Within HISS, HfZr2Cu (P4/mmm) is found to have an electronic density of states near the Fermi level (within about 0.4 eV) of 0.654 states/eV per atom.
Within r²SCAN, RuTi (R3̄m) is found to have an electronic density of states near the Fermi level (within about 0.4 eV) of 0.247 states/eV per atom, a Voigt–Reuss–Hill shear modulus of 116.7 GPa, a Young's modulus (Voigt–Reuss–Hill average) of 299.7 GPa, a C11 of 378.2 GPa, a C12 of 144.1 GPa and a C13 of 169.8 GPa.
Within GGA-PBEsol, CaMg5Ge2O2 (Imm2) is found to have an electronic density of states near the Fermi level (within about 0.4 eV) of 0.107 states/eV per atom, a largest normal-mode wavenumber at the simulation cell's Brillouin-zone center of 449.9 1/cm and a ΔE_mix vs. Imma Ca₃GeO and Imma Mg₃GeO of 18.91 meV per atom.
LaGaAl (Amm2) was studied in optB88-vdW, where its electronic density of states near the Fermi level (within about 0.4 eV) equals 0.664 states/eV per atom.
Zr₃Sc₃Ru₂Pt₄ (I4/mmm) was studied in HISS, where its electronic density of states near the Fermi level (within about 0.4 eV) equals 0.432 states/eV per atom.
Within GGA-PBEsol, Ta3C2P (P63/mmc) is found to have an electronic density of states near the Fermi level (within about 0.4 eV) of 0.364 states/eV per atom.
Within r²SCAN+D3(BJ), ZrTa3Si4Te4 (I4mm) (+1.2% biaxial strain in the (001) plane) is found to have an electronic density of states near the Fermi level (within about 0.4 eV) of 0.356 states/eV per atom, a total energy per atom referenced to zero strain of 4.088 meV per atom and a ⟨σ∥⟩ (tension positive) of 2.510 GPa.
ZrTiF6 (Fm-3m) was studied in r²SCAN (remark: not the ground state), where its electronic density of states near the Fermi level (within about 0.4 eV) equals 0.436 states/eV per atom, its spin polarization P close to the Fermi level equals 99.56 % and its maximum site-projected spin moment equals 1.305 Bohr magnetons.
Within DFT-LDA, TiPdGe (P6̄2m) is found to have an electronic density of states near the Fermi level (within about 0.4 eV) of 0.638 states/eV per atom.
AuAg₂Zn (C2/m) was studied in r²SCAN+SOC, where its electronic density of states near the Fermi level (within about 0.4 eV) equals 0.278 states/eV per atom.
Rh3Pd3Zn3InGa2 (Cmm2) (at 8 GPa) was studied in DFT-LDA, where its electronic density of states near the Fermi level (within about 0.4 eV) equals 0.341 states/eV per atom.
HfNb2Rh6Zn3 (Immm) was studied in r²SCAN, where its electronic density of states near the Fermi level (within about 0.4 eV) equals 0.568 states/eV per atom and its largest normal-mode wavenumber at the simulation cell's Brillouin-zone center equals 228.8 1/cm.
Ti₃VC₂ (R3̄m) was studied in r²SCAN, where its electronic density of states near the Fermi level (within about 0.4 eV) equals 0.664 states/eV per atom.
hexagonal hafnium diboride was studied in r²SCAN+SOC, where its electronic density of states near the Fermi level (within about 0.4 eV) equals 0.093 states/eV per atom.
Within rev-vdW-DF2, Zr₃TaV₄Ge₄ (I4mm) is found to have an electronic density of states near the Fermi level (within about 0.4 eV) of 0.497 states/eV per atom.
Al3N2P (P3m1) (+3% shear strain between [0001] and [11-20]) was studied in HSE, where its electronic density of states near the Fermi level (within about 0.4 eV) equals 0.021 states/eV per atom, its total energy per atom referenced to zero strain equals 2.499 meV per atom and its τ_shear equals 2.013 GPa.
Sr3Ca3Pt3Ag2Au (C2) was studied in r²SCAN, where its electronic density of states near the Fermi level (within about 0.4 eV) equals 0.383 states/eV per atom, its largest normal-mode wavenumber at the simulation cell's Brillouin-zone center equals 183.3 1/cm and its ΔE_mix vs. Amm2 SrCaPtAu and Amm2 SrCaPtAg equals -0.972 meV per atom.
Mn₂WCo₃Pt₃Ni₃ (P1̄) was studied in HSE, where its electronic density of states near the Fermi level (within about 0.4 eV) equals 0.388 states/eV per atom, its spin polarization P close to the Fermi level equals 2.57 %, its maximum site-projected spin moment equals 4.192 Bohr magnetons and its ΔE_mix vs. Pmmm MnCoPtNi and Pmmm WCoPtNi equals -93.00 meV per atom.
Sn₃Si₂Ge₄C₃ (Cm) was studied in LAK, where its electronic density of states near the Fermi level (within about 0.4 eV) equals 0.028 states/eV per atom.
Within r²SCAN, Co₄RuWSi₄ (Cmmm) is found to have an electronic density of states near the Fermi level (within about 0.4 eV) of 0.804 states/eV per atom and a largest normal-mode wavenumber at the simulation cell's Brillouin-zone center of 554.2 1/cm.
Ru₂Ni₄AlGe₅ (I4/mmm) was studied in r²SCAN, where its electronic density of states near the Fermi level (within about 0.4 eV) equals 0.369 states/eV per atom and its largest normal-mode wavenumber at the simulation cell's Brillouin-zone center equals 316.8 1/cm.
Sc₃Hf₂ZrRu₆ (Immm) was studied in r²SCAN+rVV10, where its electronic density of states near the Fermi level (within about 0.4 eV) equals 0.479 states/eV per atom and its ΔE_mix vs. Fm3̄m ScZrRu₂ and Fm3̄m ScHfRu₂ equals -0.020 meV per atom.
Within BEEF-vdW, Zr2NbVW2 (C2/m) is found to have an electronic density of states near the Fermi level (within about 0.4 eV) of 1.214 states/eV per atom and a ΔE_mix vs. Imma ZrNbW and Imma ZrVW of 5.76 meV per atom.
RuCo₂NiSi₈ (P4/mmm) (+2% biaxial strain in the (001) plane) was studied in mBEEF, where its electronic density of states near the Fermi level (within about 0.4 eV) equals 0.354 states/eV per atom.